DFT results

pseudomorphic W/Fe(100), 1 ML / r2SCAN+rVV10 / work function: 4.85 eV / shortest distance from the first layer to substrate Fe: 2.52 Å / Bader charge per atom of the first layer: 0.05 e / magnitude of the top layer's Hirshfeld spin moment per atom: 0.41 μB / top layer's d-band centre relative to the Fermi level: -0.05 eV
Si(110), with one F on each top Si atom, etch step (*Si)(*SiF)2SiF + H(g) → (*SiF)2SiHF + *Si• (H• breaking the Si-Si back bond), 1.25 nm² cell / r2SCAN+rVV10 (remark: not checked against measurements) / reaction energy (from the separated reactants to the product): -0.99 eV
reaction Ti(N(CH3)2)3(Cp)* + H* → Ti(N(CH3)2)3* + CpH* on Si-terminated C54-TiSi2(111) / r2SCAN+rVV10//rev-vdW-DF2 (remark: this method puts whole depositions too far uphill) / reaction energy (each species adsorbed separately): -0.02 eV
H2S adsorbate on a (111) diamond face whose top carbon atoms each carry one hydrogen atom, 1.14 intact molecules per nm² / r2SCAN+rVV10 (remark: not checked against measurements) / adsorption energy (negative if bound): -0.15 eV
gaseous AsH2(OiPr), name: isopropoxyarsine / binary-encounter-Bethe (BEB) theory on Hartree-Fock orbitals with an ωB97M-V threshold (remark: not checked against measurements) / total electron-impact ionization cross section at 10 eV: 0.0126 Å² / total electron-impact ionization cross section at 12 eV: 0.408 Å² / total electron-impact ionization cross section at 15 eV: 1.57 Å² / total electron-impact ionization cross section at 20 eV: 4.53 Å² / total electron-impact ionization cross section at 30 eV: 8.98 Å² / total electron-impact ionization cross section at 50 eV: 12.7 Å²
Ir (iridium) in Fm-3m, No. 225, isolated 1.11 nm thick (111) slab, slab of 5 atomic layers, ordered Cl adlayer (7.8 atoms/nm²) on the top surface, 300 K, transport along [1-21] / PBEsol + non-self-consistent spin-orbit coupling on rescaled r2SCAN geometries (remark: not checked against measurements; the adsorbed atoms are so close that they probably repel and overlap) / ballistic conductance per width: 20.9 G₀/nm / ballistic conductance per cross-sectional area: 1.46 ×10¹⁵ S/m² / ratio to the bulk's ballistic conductance per area: 0.761 / ratio to the bulk's conductivity (at the same constant relaxation time): 0.513 / ratio to the clean film's ballistic conductance (along the same crystal direction): 0.851
Mo(110) with half a monolayer of O adsorbed at three-fold hollows in a (2×1) pattern, surface O atom (bonded to 3 Mo, and to Ru of the adsorbate; 0.1 Å above the adsorbate-free surface's top heavy atom) beside reacted tricarbonyl(1,3-cyclohexadiene)ruthenium (split into C8H8O2Ru (on Mo and O) and CO (on Mo)), θ = 0.89 nm⁻² / PBEsol ΔSCF on r2SCAN+rVV10 geometries (remark: its lab check passed, but had no case like this; other products may be lower) / core-level O 1s binding energy (from the Fermi level, calibrated to one measured line): 530.67 eV
freestanding (10-10)-oriented film of wurtzite AlN (P63mc, 4 cation layers thick), no adsorbates / PBEsol on r2SCAN+rVV10 geometries (remark: not checked against measurements) / surface energy (mean of both faces): 2.4 J/m2 / energy relative to the bulk wurtzite (P63mc) phase: 565.7 meV per cation / magnitude of the difference between its faces' vacuum levels: 0.01 eV
Ge-doped polar orthorhombic Hf0.5Zr0.5O2 (Pca2₁) with Ge on 6.25% of cation sites, (111) thin film, in-plane biaxial strain +2%, one Hf15Zr15Ge2O64 quasirandom supercell, homogeneous ferroelectric switching along the Pbcm path in which O²⁻ penetrates the cation planes / DFT (LDA) (remark: not checked against measurements) / switching barrier: 186.2 meV per formula unit / energy of the reversed state relative to the start, with the dopants left in place: 9.0 meV per formula unit / spontaneous polarization (half the charge switched along c): 79.7 μC/cm²
GaP (gallium phosphide), Si_P defect / DD-RSH-CAM (remark: this method missed its lab check on levels) / emission width at 300 K (electron capture at charge 0): 0.26 eV
a-In-Ga-Zn-O (In:Ga:Zn = 1:2:1) containing an Cl_i defect, three-coordinate chloride site when q = -1, r(Zn–Cl) = 2.31 Å, r(In–Cl) = 2.96 and 2.99 Å, E_C − E_F = 0, ½Cl2 reference state / DFT-r2SCAN (remark: a learned potential made the glass; not checked against measurements; one site in one model) / formation energy (charge -1): -1.77 eV
low-density amorphous InGaZnO4 (4.75 g/cm³), O atom (bonded to 2 In and 1 Ga at 1.88 to 2.19 Å), pristine, quenched model 4 / DFT-r2SCAN (remark: such values missed their lab check; a learned potential made the glass) / quadrupole coupling C_Q of ¹⁷O: 4.73 MHz / field-gradient asymmetry η: 0.19
reaction 14 Al(CH3)2Cl(g) + TiI4(g) → Al3Ti(s) + 7 Al(CH3)Cl2(g) + 4 AlI(g) + 21 CH3(g) / optB88-vdW//rev-vdW-DF2 (remark: this method missed its lab check, putting depositions too far uphill) / electronic reaction energy: 43.60 eV / reaction free energy with each gas at 1 bar (200 °C): 31.05 eV / reaction free energy with each gas at 1 bar (300 °C): 28.85 eV / reaction free energy with each gas at 1 bar (400 °C): 26.66 eV
free pair of neutral rubidium and iodine atoms, lowest state found, φ defined by V(r) = (Z_1Z_2e²/4πε_0r)φ(r) / scalar-relativistic r2SCAN (remark: not checked against measurements) / screening function (0.3 Å apart): 0.121 / screening function (0.35 Å apart): 0.0968 / screening function (0.4 Å apart): 0.0763 / screening function (0.45 Å apart): 0.0611 / screening function (0.5 Å apart): 0.0500 / screening function (0.6 Å apart): 0.0350
amorphous indium gallium zinc oxide with an atomic ratio of In:Ga:Zn = 1:4:1, O atom (bonded to 1 Ga and 3 Zn; 3.22 Å from the defect) at an O vacancy holding two H (charge +2; as one H on metal and a hydroxyl; the missing O was bonded to 1 In and 2 Ga; nearest metals Ga at 1.6 Å, Ga at 2.0 Å, In at 2.6 Å, Ga at 3.2 Å and Ga at 3.3 Å) / DFT-r2SCAN (remark: not checked against measurements; a learned potential made the glass; without the cell's charged background, about 0.2 eV higher per unit of positive charge; with the core hole its sign may differ) / initial-state O 1s binding-energy shift (relative to its element's mean in the defect-free film): 0.15 eV / initial-state O 1s binding-energy shift (relative to the same atom without the defect): -0.06 eV
α-cristobalite SiO2(101) with 4.9 single silanols per nm², O atom (in C7H12HfNO; bonded to H and Hf; accepting an H bond from O, donating an H bond to O) of the adsorbed product of the step O-Hf(C5H5)(NMe2)2* + H2O → O-Hf(C5H5)(NMe2)(OH)* + HNMe2 (earlier: HfCp(NMe2)3 binds at O-H and loses NMe2 as HNMe2), coverage 0.61 per nm² / PBEsol ΔSCF on r2SCAN+rVV10 geometries (remark: not checked against measurements; the product may have lower forms) / core-level O 1s binding-energy shift (relative to O bonded to 2 H in gaseous H2O): -2.57 eV